Computed values

MgHg4S3Te2 [I-4m2] / r2SCANh / computed band gap: 0.65 eV
orthorhombic cesium lead chloride [Cmcm] / HSE06 / computed band gap: 4.15 eV